Cu2Au2Ga intermetallic (space group Cmc21, #36) | r²SCAN | perceptual lightness L* 84 | CIELAB a* 0.00 | yellowness (b*) 4 | CIELAB chroma C* 4
WPd4Ag intermetallic (space group Pmmm, #47) | r²SCAN | perceptual lightness L* 83 | CIELAB a* 1 | yellowness (b*) 0.00 | CIELAB chroma C* 1
lanthanum platinum germanide LaPt3Ge2 (space group P63/mmc, #194) | r²SCAN | perceptual lightness L* 76 | CIELAB a* 0.00 | yellowness (b*) 7 | CIELAB chroma C* 7
ScHf2Ir4Zn intermetallic (space group R-3m, #166) | r²SCAN | perceptual lightness L* 70 | CIELAB a* 4 | yellowness (b*) 2 | CIELAB chroma C* 5
Y8C3NS4 (space group R-3m, #166) | r²SCAN | perceptual lightness L* 60 | CIELAB a* -1 | yellowness (b*) 2 | CIELAB chroma C* 2
yttrium aluminum germanide Y3Al2Ge4 (space group P-1, #2) | r²SCAN | perceptual lightness L* 80 | CIELAB a* -1 | yellowness (b*) 3 | CIELAB chroma C* 3
Ti3SiC (space group Pnma, #62) | r²SCAN | perceptual lightness L* 74 | CIELAB a* -1 | yellowness (b*) 1 | CIELAB chroma C* 1
ZrPtZn3 intermetallic (space group P21/m, #11) | r²SCAN | perceptual lightness L* 77 | CIELAB a* 2 | yellowness (b*) 4 | CIELAB chroma C* 5